Relaxed structures from a DFT study of W substituting for Al at the Σ7 (321)[-111] symmetric tilt grain boundary in CsCl-type RuAl

They can include metastable forms and reference structures, such as a clean host or a free molecule. Learned potentials proposed many of the starting structures, and made any amorphous part.

A periodic cell (Al89Ru90W), relaxed in r2SCAN with the first 24 atoms held:
180
Lattice="8.6113 -6.4441 0 6.889 6.4441 0 0 0 24.3946" pbc="T T T"
Ru 3.424 -1.049 1.202
Ru 8.591 -1.049 1.202
Ru 13.757 -1.049 1.202
Al 6.037 -1.088 1.291
Al 11.203 -1.088 1.291
Al 7.759 5.356 1.291
Al 5.936 -0.895 22.916
Al 11.103 -0.895 22.916
Al 7.659 5.549 22.916
Ru 3.324 -0.909 22.984
Ru 8.491 -0.909 22.984
Ru 13.658 -0.909 22.984
Al 4.276 -3.051 24.081
Al 9.443 -3.051 24.081
Al 5.999 3.393 24.081
Ru 6.864 -3.088 24.207
Ru 12.03 -3.088 24.207
Ru 8.586 3.356 24.207
Al 7.646 -5.486 24.324
Al 4.201 0.958 24.324
Al 9.368 0.958 24.324
Ru 1.652 1.001 24.379
Ru 6.818 1.001 24.379
Ru 11.985 1.001 24.379
Ru 8.752 -5.141 2.067
Ru 5.313 1.306 2.075
Ru 10.477 1.306 2.075
Al 2.761 1.302 2.182
Al 7.928 1.3 2.184
Al 13.093 1.302 2.18
Ru 5.1 -2.887 2.702
Ru 10.27 -2.885 2.7
Ru 6.821 3.556 2.703
Al 7.691 -2.854 2.755
Al 4.246 3.588 2.764
Al 9.409 3.587 2.757
Ru 1.742 -0.559 3.617
Al 4.335 -0.555 3.634
Ru 6.908 -0.556 3.62
Al 9.503 -0.557 3.637
Ru 12.074 -0.554 3.617
Al 14.67 -0.556 3.634
Ru 6.96 -4.666 4.449
Al 9.54 -4.69 4.45
Ru 3.506 1.77 4.459
Al 6.106 1.758 4.485
Ru 8.681 1.769 4.457
Al 11.27 1.756 4.48
Ru 3.457 -2.398 5.172
Al 6.024 -2.399 5.161
Ru 8.629 -2.4 5.181
Al 11.191 -2.399 5.154
Al 7.744 4.043 5.165
Ru 5.178 4.053 5.183
Al 2.624 -0.102 6.002
Ru 5.202 -0.095 6.017
Al 7.786 -0.094 6.011
Ru 10.378 -0.1 6.017
Al 12.971 -0.074 5.989
Ru 6.939 6.36 6.01
Al 7.819 -4.229 6.845
Ru 10.397 -4.235 6.844
Al 4.391 2.217 6.835
Al 9.546 2.212 6.849
Ru 12.119 2.208 6.836
Ru 6.949 2.214 6.854
Al 4.336 -1.961 7.556
Ru 6.918 -1.958 7.576
Al 9.488 -1.94 7.568
Ru 12.097 -1.932 7.57
Al 6.067 4.515 7.564
Ru 8.647 4.497 7.573
Al 0.899 0.34 8.402
Al 6.085 0.344 8.392
Ru 3.504 0.363 8.394
Ru 8.671 0.359 8.4
Al 11.241 0.366 8.395
Ru 13.829 0.37 8.391
Al 6.116 -3.756 9.244
W 11.283 -3.753 9.225
Al 7.89 2.692 9.243
Ru 8.688 -3.772 9.28
Ru 5.258 2.689 9.275
Ru 10.44 2.68 9.267
Al 2.556 -1.513 9.905
Al 7.712 -1.499 9.9
Al 12.912 -1.466 9.912
Ru 5.151 -1.506 9.974
Ru 10.336 -1.501 9.985
Ru 6.888 4.921 9.987
Al 7.836 -5.581 10.728
Al 4.421 0.866 10.734
Al 9.557 0.91 10.736
Ru 1.855 0.875 10.794
Ru 7.002 0.908 10.778
Ru 12.165 0.895 10.79
Al 9.504 -3.404 11.868
Ru 3.475 3.09 11.948
Al 6.074 3.055 11.896
Al 11.237 3.059 11.859
Ru 6.926 -3.363 11.982
Ru 8.649 3.083 12.007
Al 6.129 -0.964 12.128
Ru 3.497 -1.003 12.196
Ru 8.681 -1.004 12.175
Al 11.288 -0.952 12.151
Ru 13.827 -1.008 12.204
Al 7.825 5.461 12.157
Ru 1.728 1.047 13.412
Ru 6.907 1.046 13.403
Ru 12.073 1.061 13.409
Al 7.735 -5.357 13.497
Al 4.288 1.103 13.489
Al 9.46 1.081 13.498
Ru 5.014 -1.293 14.278
Ru 10.182 -1.307 14.291
Ru 6.735 5.139 14.305
Al 2.396 -1.295 14.397
Al 7.568 -1.291 14.386
Al 12.731 -1.283 14.405
Ru 8.674 -3.548 14.906
Ru 5.232 2.9 14.906
Ru 10.399 2.893 14.904
Al 6.087 -3.579 14.967
Al 11.252 -3.588 14.973
Al 7.813 2.853 14.962
Al 0.831 0.563 15.842
Ru 3.426 0.56 15.825
Al 5.997 0.565 15.833
Ru 8.591 0.558 15.828
Al 11.162 0.562 15.839
Ru 13.758 0.564 15.832
Al 4.224 -1.757 16.688
Ru 6.814 -1.764 16.662
Al 9.389 -1.757 16.695
Ru 11.979 -1.767 16.67
Al 5.944 4.69 16.701
Ru 8.536 4.675 16.668
Al 7.754 -4.035 17.365
Ru 10.32 -4.046 17.385
Al 4.31 2.404 17.365
Ru 6.876 2.397 17.381
Al 9.477 2.404 17.363
Ru 12.042 2.397 17.382
Ru 8.572 -6.348 18.218
Al 2.546 0.094 18.213
Ru 5.127 0.094 18.213
Al 7.711 0.094 18.215
Ru 10.293 0.095 18.217
Al 12.878 0.094 18.217
Ru 3.378 -2.214 19.053
Al 5.949 -2.217 19.056
Ru 8.544 -2.214 19.056
Al 11.114 -2.217 19.06
Ru 5.099 4.229 19.058
Al 7.67 4.226 19.058
Ru 6.867 -4.495 19.775
Al 9.456 -4.508 19.769
Ru 3.423 1.948 19.774
Al 6.012 1.934 19.765
Ru 8.589 1.948 19.774
Al 11.178 1.936 19.767
Ru 1.673 -0.37 20.598
Al 4.265 -0.352 20.597
Ru 6.839 -0.369 20.598
Al 9.431 -0.352 20.599
Ru 12.006 -0.369 20.599
Al 14.598 -0.352 20.599
Ru 5.05 -2.686 21.472
Al 7.62 -2.7 21.454
Ru 10.217 -2.686 21.474
Al 4.175 3.744 21.455
Al 9.342 3.744 21.453
Ru 6.772 3.757 21.473
Al 2.625 1.496 22.099
Al 7.792 1.497 22.099
Al 12.959 1.497 22.099
Ru 8.634 -4.939 22.179
Ru 5.189 1.506 22.179
Ru 10.357 1.506 22.18

A periodic cell (Al89Ru90W), relaxed in r2SCAN with the first 24 atoms held:
180
Lattice="8.6113 -6.4441 0 6.889 6.4441 0 0 0 24.3946" pbc="T T T"
Ru 3.424 -1.049 1.202
Ru 8.591 -1.049 1.202
Ru 13.757 -1.049 1.202
Al 6.037 -1.088 1.291
Al 11.203 -1.088 1.291
Al 7.759 5.356 1.291
Al 5.936 -0.895 22.916
Al 11.103 -0.895 22.916
Al 7.659 5.549 22.916
Ru 3.324 -0.909 22.984
Ru 8.491 -0.909 22.984
Ru 13.658 -0.909 22.984
Al 4.276 -3.051 24.081
Al 9.443 -3.051 24.081
Al 5.999 3.393 24.081
Ru 6.864 -3.088 24.207
Ru 12.03 -3.088 24.207
Ru 8.586 3.356 24.207
Al 7.646 -5.486 24.324
Al 4.201 0.958 24.324
Al 9.368 0.958 24.324
Ru 1.652 1.001 24.379
Ru 6.818 1.001 24.379
Ru 11.985 1.001 24.379
Ru 8.759 -5.132 2.072
Ru 5.317 1.31 2.073
Ru 10.482 1.311 2.074
Al 2.765 1.308 2.178
Al 7.931 1.305 2.184
Al 13.098 1.307 2.181
Ru 5.099 -2.884 2.702
Ru 10.268 -2.883 2.702
Ru 6.822 3.559 2.705
Al 7.688 -2.85 2.761
Al 4.243 3.592 2.755
Al 9.41 3.591 2.76
Al 4.337 -0.551 3.633
Al 9.502 -0.55 3.631
Ru 1.741 -0.548 3.611
Ru 6.907 -0.548 3.621
Ru 12.074 -0.549 3.617
Al 14.67 -0.547 3.626
Ru 3.517 1.777 4.449
Ru 6.962 -4.664 4.455
Al 9.554 -4.672 4.478
Al 6.108 1.763 4.487
Ru 8.684 1.777 4.461
Al 11.275 1.766 4.483
Ru 3.459 -2.39 5.175
Al 6.024 -2.39 5.162
Ru 8.628 -2.386 5.178
Al 11.192 -2.397 5.162
Ru 5.183 4.061 5.164
Al 7.752 4.054 5.164
Al 2.614 -0.093 5.979
Ru 5.197 -0.081 6.02
Al 7.788 -0.085 6.009
Ru 10.373 -0.084 6.011
Al 12.956 -0.083 6
Ru 6.932 6.371 5.999
Ru 10.407 -4.234 6.849
Al 4.385 2.239 6.826
Ru 6.951 2.23 6.849
Ru 12.123 2.221 6.841
Al 7.835 -4.214 6.851
Al 9.549 2.23 6.86
Al 6.069 4.546 7.529
Al 4.33 -1.932 7.556
Ru 6.916 -1.943 7.575
Al 9.496 -1.932 7.566
Ru 12.091 -1.936 7.566
Ru 8.654 4.52 7.582
Al 0.895 0.352 8.394
Ru 3.513 0.397 8.419
Al 6.101 0.36 8.374
Ru 8.665 0.373 8.402
Al 11.236 0.365 8.394
Ru 13.828 0.376 8.381
Al 6.168 -3.763 9.232
Al 11.298 -3.71 9.231
Ru 5.283 2.729 9.244
Al 7.896 2.7 9.237
Ru 8.727 -3.764 9.28
Ru 10.457 2.708 9.28
Al 2.549 -1.491 9.926
Al 7.733 -1.505 9.898
Al 12.872 -1.455 9.888
Ru 5.173 -1.504 9.963
Ru 10.325 -1.499 9.981
Ru 6.862 4.922 9.975
Al 7.812 -5.564 10.709
W 4.411 0.911 10.722
Al 9.589 0.898 10.715
Ru 1.815 0.922 10.782
Ru 6.997 0.914 10.777
Ru 12.17 0.926 10.79
Al 9.49 -3.374 11.926
Al 11.224 3.078 11.908
Ru 6.912 -3.357 12.007
Ru 3.483 3.055 11.982
Al 6.075 3.063 11.991
Ru 8.633 3.075 11.995
Al 6.114 -0.966 12.141
Al 11.271 -0.932 12.134
Al 7.824 5.48 12.132
Ru 3.498 -0.97 12.205
Ru 8.655 -0.97 12.174
Ru 13.806 -1.004 12.175
Ru 1.744 1.042 13.405
Ru 6.9 1.036 13.424
Ru 12.076 1.059 13.408
Al 7.747 -5.374 13.486
Al 4.303 1.08 13.531
Al 9.461 1.081 13.491
Ru 5.026 -1.32 14.295
Ru 10.184 -1.318 14.278
Ru 6.745 5.125 14.283
Al 2.4 -1.305 14.403
Al 7.574 -1.307 14.385
Al 12.736 -1.295 14.389
Ru 8.672 -3.562 14.905
Ru 5.222 2.892 14.922
Ru 10.392 2.882 14.905
Al 6.09 -3.594 14.967
Al 11.248 -3.593 14.97
Al 7.806 2.848 14.964
Al 11.16 0.549 15.834
Al 0.827 0.551 15.833
Ru 3.419 0.551 15.837
Al 5.995 0.552 15.842
Ru 8.588 0.552 15.826
Ru 13.757 0.552 15.824
Al 4.224 -1.766 16.693
Ru 6.817 -1.775 16.667
Al 9.392 -1.763 16.687
Ru 11.98 -1.774 16.665
Al 5.947 4.684 16.691
Ru 8.535 4.668 16.671
Ru 10.319 -4.055 17.382
Al 7.754 -4.047 17.364
Al 4.309 2.399 17.37
Ru 6.875 2.391 17.384
Al 9.476 2.396 17.364
Ru 12.041 2.388 17.38
Ru 8.572 -6.355 18.215
Al 2.543 0.086 18.219
Ru 5.128 0.086 18.218
Al 7.713 0.088 18.214
Ru 10.294 0.088 18.215
Al 12.879 0.087 18.213
Ru 3.379 -2.222 19.055
Al 5.949 -2.225 19.056
Ru 8.546 -2.22 19.054
Al 11.116 -2.223 19.057
Ru 5.101 4.224 19.055
Al 7.671 4.221 19.06
Ru 6.868 -4.502 19.774
Al 9.457 -4.514 19.767
Ru 3.423 1.943 19.775
Al 6.013 1.931 19.767
Ru 8.59 1.942 19.774
Al 11.18 1.93 19.766
Ru 1.673 -0.374 20.599
Al 4.265 -0.356 20.6
Ru 6.841 -0.375 20.597
Al 9.432 -0.356 20.598
Ru 12.007 -0.374 20.597
Al 14.599 -0.356 20.598
Ru 5.051 -2.69 21.473
Al 7.621 -2.702 21.454
Ru 10.218 -2.689 21.473
Al 4.176 3.742 21.454
Al 9.343 3.742 21.454
Ru 6.774 3.755 21.473
Al 2.625 1.494 22.099
Al 7.792 1.493 22.098
Al 12.959 1.493 22.098
Ru 8.634 -4.94 22.179
Ru 5.19 1.504 22.179
Ru 10.357 1.504 22.179

A periodic cell (Al89Ru90W), relaxed in r2SCAN with the first 24 atoms held:
180
Lattice="8.6113 -6.4441 0 6.889 6.4441 0 0 0 24.3946" pbc="T T T"
Ru 3.424 -1.049 1.202
Ru 8.591 -1.049 1.202
Ru 13.757 -1.049 1.202
Al 6.037 -1.088 1.291
Al 11.203 -1.088 1.291
Al 7.759 5.356 1.291
Al 5.936 -0.895 22.916
Al 11.103 -0.895 22.916
Al 7.659 5.549 22.916
Ru 3.324 -0.909 22.984
Ru 8.491 -0.909 22.984
Ru 13.658 -0.909 22.984
Al 4.276 -3.051 24.081
Al 9.443 -3.051 24.081
Al 5.999 3.393 24.081
Ru 6.864 -3.088 24.207
Ru 12.03 -3.088 24.207
Ru 8.586 3.356 24.207
Al 7.646 -5.486 24.324
Al 4.201 0.958 24.324
Al 9.368 0.958 24.324
Ru 1.652 1.001 24.379
Ru 6.818 1.001 24.379
Ru 11.985 1.001 24.379
Ru 8.753 -5.122 2.073
Ru 5.309 1.323 2.073
Ru 10.476 1.323 2.073
Al 2.759 1.318 2.181
Al 7.926 1.319 2.181
Al 13.093 1.32 2.181
Ru 5.087 -2.869 2.71
Ru 10.254 -2.87 2.708
Ru 6.809 3.574 2.709
Al 7.676 -2.839 2.762
Al 4.231 3.605 2.761
Al 9.398 3.605 2.762
Ru 1.73 -0.53 3.62
Al 4.324 -0.53 3.633
Ru 6.896 -0.53 3.62
Al 9.491 -0.53 3.632
Ru 12.062 -0.529 3.619
Al 14.658 -0.53 3.631
Al 9.538 -4.656 4.483
Ru 6.947 -4.644 4.461
Ru 3.502 1.799 4.46
Al 6.093 1.787 4.486
Ru 8.669 1.8 4.461
Al 11.26 1.788 4.486
Ru 3.438 -2.363 5.178
Al 6.005 -2.37 5.162
Ru 8.604 -2.363 5.175
Al 11.171 -2.37 5.157
Ru 5.16 4.081 5.174
Al 7.727 4.074 5.16
Al 2.605 -0.054 6.011
Ru 5.189 -0.056 6.012
Al 7.771 -0.055 6.01
Ru 10.355 -0.055 6.009
Al 12.938 -0.054 6.008
Ru 6.911 6.391 6.008
Ru 10.38 -4.189 6.849
Al 7.812 -4.183 6.862
Al 4.366 2.256 6.86
Ru 6.936 2.254 6.851
Al 9.534 2.258 6.862
Ru 12.103 2.254 6.852
Al 9.464 -1.89 7.548
Al 6.02 4.555 7.543
Al 4.299 -1.891 7.554
Ru 6.89 -1.902 7.572
Ru 12.055 -1.904 7.564
Ru 8.612 4.539 7.568
Al 0.877 0.4 8.389
Ru 3.471 0.415 8.403
Al 6.042 0.399 8.396
Ru 8.637 0.414 8.401
Al 11.207 0.396 8.393
Ru 13.804 0.418 8.397
Al 6.151 -3.691 9.246
Al 11.318 -3.701 9.24
Al 7.875 2.743 9.248
Ru 8.725 -3.693 9.29
Ru 5.28 2.749 9.284
Ru 10.446 2.747 9.29
Al 2.484 -1.438 9.888
Al 7.651 -1.437 9.896
Al 12.816 -1.436 9.878
Ru 5.093 -1.457 9.975
Ru 10.258 -1.469 9.968
Ru 6.813 4.981 9.953
Al 7.799 -5.475 10.713
Al 4.351 0.973 10.718
Al 9.525 0.96 10.714
Ru 1.784 0.985 10.786
Ru 6.964 0.978 10.79
Ru 12.133 0.988 10.783
Al 6.038 3.09 12.047
Al 9.476 -3.355 12.107
Ru 6.891 -3.335 12.098
Ru 13.812 -0.95 12.108
Ru 3.477 -0.944 12.127
Al 6.104 -0.924 12.117
Ru 8.657 -0.941 12.138
Al 11.269 -0.915 12.095
Ru 3.443 3.119 12.124
Ru 8.612 3.114 12.066
Al 11.202 3.094 12.056
Al 7.81 5.5 12.091
Ru 1.788 1.006 13.407
Ru 6.93 1.037 13.418
Ru 12.09 1.025 13.405
Al 7.768 -5.429 13.486
Al 4.357 1.026 13.477
Al 9.488 1.06 13.478
Al 2.449 -1.366 14.348
Ru 5.052 -1.363 14.266
Al 7.613 -1.352 14.349
Ru 10.254 -1.36 14.252
Al 12.809 -1.316 14.34
Ru 6.793 5.057 14.251
Ru 8.638 -3.62 14.913
Ru 5.204 2.849 14.918
Ru 10.399 2.838 14.92
Al 6.062 -3.625 14.969
W 11.22 -3.615 14.985
Al 7.835 2.82 14.973
Al 0.834 0.49 15.816
Ru 3.444 0.513 15.821
Al 6.024 0.501 15.826
Ru 8.611 0.509 15.815
Al 11.18 0.521 15.825
Ru 13.769 0.52 15.824
Ru 6.847 -1.809 16.645
Al 4.263 -1.814 16.682
Al 9.419 -1.791 16.663
Ru 12.028 -1.781 16.657
Ru 8.576 4.645 16.652
Al 5.995 4.664 16.675
Al 7.754 -4.076 17.373
Ru 10.333 -4.084 17.366
Al 4.326 2.373 17.385
Ru 6.88 2.364 17.37
Al 9.482 2.365 17.366
Ru 12.05 2.357 17.387
Ru 8.598 -6.369 18.21
Al 2.562 0.056 18.215
Ru 5.138 0.064 18.202
Al 7.724 0.063 18.206
Ru 10.314 0.059 18.204
Al 12.91 0.084 18.229
Al 5.967 -2.239 19.045
Ru 8.569 -2.243 19.039
Ru 5.117 4.21 19.043
Al 7.686 4.204 19.043
Ru 3.395 -2.242 19.051
Al 11.134 -2.24 19.052
Ru 6.877 -4.51 19.78
Al 9.456 -4.532 19.794
Ru 3.423 1.925 19.769
Al 6.02 1.915 19.763
Ru 8.597 1.925 19.772
Al 11.186 1.911 19.767
Ru 1.682 -0.39 20.597
Al 4.273 -0.369 20.593
Ru 6.848 -0.388 20.592
Al 9.441 -0.372 20.59
Ru 12.016 -0.388 20.597
Al 14.608 -0.369 20.594
Al 4.187 3.733 21.445
Ru 5.059 -2.697 21.471
Al 7.632 -2.707 21.451
Ru 10.229 -2.695 21.474
Ru 6.782 3.747 21.471
Al 9.351 3.734 21.45
Al 2.627 1.486 22.096
Al 7.793 1.485 22.095
Al 12.959 1.487 22.098
Ru 8.634 -4.948 22.184
Ru 5.191 1.496 22.176
Ru 10.357 1.497 22.177

A periodic cell (Al89Ru90W), relaxed in r2SCAN with the first 24 atoms held:
180
Lattice="8.6113 -6.4441 0 6.889 6.4441 0 0 0 24.3946" pbc="T T T"
Ru 3.424 -1.049 1.202
Ru 8.591 -1.049 1.202
Ru 13.757 -1.049 1.202
Al 6.037 -1.088 1.291
Al 11.203 -1.088 1.291
Al 7.759 5.356 1.291
Al 5.936 -0.895 22.916
Al 11.103 -0.895 22.916
Al 7.659 5.549 22.916
Ru 3.324 -0.909 22.984
Ru 8.491 -0.909 22.984
Ru 13.658 -0.909 22.984
Al 4.276 -3.051 24.081
Al 9.443 -3.051 24.081
Al 5.999 3.393 24.081
Ru 6.864 -3.088 24.207
Ru 12.03 -3.088 24.207
Ru 8.586 3.356 24.207
Al 7.646 -5.486 24.324
Al 4.201 0.958 24.324
Al 9.368 0.958 24.324
Ru 1.652 1.001 24.379
Ru 6.818 1.001 24.379
Ru 11.985 1.001 24.379
Ru 8.755 -5.138 2.076
Ru 5.311 1.308 2.075
Ru 10.476 1.306 2.075
Al 2.76 1.301 2.184
Al 7.927 1.302 2.184
Al 13.093 1.302 2.181
Ru 5.097 -2.887 2.703
Ru 10.264 -2.888 2.704
Ru 6.82 3.557 2.704
Al 7.686 -2.854 2.76
Al 4.24 3.59 2.758
Al 9.407 3.589 2.758
Ru 1.737 -0.554 3.621
Al 4.332 -0.555 3.631
Ru 6.904 -0.553 3.621
Al 9.498 -0.555 3.633
Ru 12.07 -0.554 3.62
Al 14.664 -0.557 3.631
Ru 6.955 -4.673 4.453
Al 9.547 -4.683 4.484
Ru 3.512 1.771 4.458
Al 6.103 1.76 4.484
Ru 8.679 1.772 4.459
Al 11.266 1.758 4.481
Ru 3.451 -2.392 5.176
Al 6.019 -2.398 5.159
Ru 8.62 -2.391 5.179
Al 11.184 -2.401 5.162
Ru 5.173 4.05 5.176
Al 7.74 4.043 5.163
Al 2.613 -0.091 6.009
Ru 5.198 -0.091 6.01
Al 7.781 -0.092 6.011
Ru 10.363 -0.093 6.014
Al 12.946 -0.093 6.005
Ru 6.921 6.352 6.007
Al 7.817 -4.223 6.836
Ru 10.386 -4.228 6.849
Ru 6.944 2.214 6.848
Ru 12.112 2.219 6.838
Al 4.374 2.22 6.854
Al 9.541 2.219 6.853
Al 4.315 -1.934 7.565
Ru 6.909 -1.95 7.574
Al 9.484 -1.941 7.578
Ru 12.07 -1.944 7.573
Al 6.038 4.51 7.564
Ru 8.629 4.498 7.572
Al 0.89 0.356 8.389
Ru 3.478 0.371 8.397
Al 6.057 0.351 8.392
Ru 8.659 0.364 8.395
Al 11.238 0.363 8.389
Ru 13.825 0.378 8.383
Al 6.134 -3.756 9.23
Al 11.304 -3.744 9.236
Al 7.872 2.691 9.243
Ru 8.698 -3.752 9.307
Ru 5.266 2.687 9.277
Ru 10.44 2.68 9.271
Al 2.554 -1.514 9.9
Al 7.716 -1.49 9.901
Al 12.888 -1.48 9.886
Ru 5.156 -1.52 9.973
Ru 10.327 -1.515 9.993
Ru 6.88 4.929 9.972
Al 7.819 -5.605 10.707
Al 4.388 0.87 10.705
Al 9.557 0.887 10.715
Ru 1.813 0.908 10.764
Ru 6.994 0.903 10.775
Ru 12.167 0.907 10.789
W 9.487 -3.428 11.92
Al 6.089 3.057 11.88
Al 11.202 3.06 11.898
Ru 6.953 -3.378 11.986
Ru 3.434 3.07 11.98
Ru 8.638 3.075 12.007
Al 6.097 -0.951 12.131
Al 11.265 -0.95 12.148
Al 7.832 5.483 12.13
Ru 3.477 -0.982 12.176
Ru 8.654 -0.981 12.182
Ru 13.803 -1.036 12.188
Ru 1.761 1.06 13.396
Ru 6.923 1.052 13.401
Ru 12.102 1.057 13.402
Al 7.773 -5.378 13.477
Al 4.325 1.063 13.492
Al 9.49 1.081 13.493
Ru 5.039 -1.321 14.289
Ru 10.2 -1.303 14.297
Ru 6.765 5.141 14.285
Al 2.427 -1.316 14.384
Al 7.579 -1.277 14.396
Al 12.748 -1.281 14.405
Ru 8.663 -3.53 14.869
Ru 5.231 2.898 14.89
Ru 10.407 2.887 14.909
Al 6.093 -3.589 14.979
Al 11.251 -3.581 14.969
Al 7.817 2.854 14.965
Al 0.842 0.575 15.822
Ru 3.429 0.563 15.818
Al 6.001 0.56 15.83
Ru 8.604 0.56 15.83
Al 11.181 0.566 15.838
Ru 13.778 0.564 15.823
Al 4.231 -1.753 16.689
Ru 6.824 -1.767 16.667
Al 9.397 -1.762 16.687
Ru 11.989 -1.765 16.669
Al 5.955 4.687 16.685
Ru 8.544 4.681 16.659
Al 7.76 -4.037 17.367
Ru 10.325 -4.046 17.378
Al 4.316 2.405 17.359
Ru 6.879 2.395 17.377
Al 9.481 2.409 17.366
Ru 12.047 2.398 17.386
Ru 8.58 -6.349 18.21
Al 2.551 0.094 18.208
Ru 5.134 0.096 18.214
Al 7.718 0.094 18.214
Ru 10.3 0.094 18.214
Al 12.887 0.095 18.212
Ru 3.384 -2.213 19.053
Al 5.955 -2.216 19.057
Ru 8.551 -2.215 19.054
Al 11.12 -2.218 19.057
Ru 5.106 4.229 19.051
Al 7.676 4.226 19.05
Ru 6.871 -4.496 19.774
Al 9.46 -4.51 19.765
Ru 3.427 1.947 19.771
Al 6.016 1.936 19.765
Ru 8.593 1.948 19.773
Al 11.181 1.935 19.767
Ru 1.677 -0.371 20.595
Al 4.269 -0.351 20.598
Ru 6.844 -0.369 20.598
Al 9.436 -0.352 20.598
Ru 12.011 -0.37 20.597
Al 14.603 -0.352 20.595
Ru 5.054 -2.687 21.472
Al 7.624 -2.7 21.452
Ru 10.221 -2.688 21.472
Al 4.179 3.744 21.451
Al 9.346 3.744 21.452
Ru 6.776 3.759 21.47
Al 2.627 1.495 22.096
Al 7.794 1.497 22.099
Al 12.96 1.496 22.099
Ru 8.636 -4.939 22.178
Ru 5.191 1.507 22.179
Ru 10.357 1.506 22.179
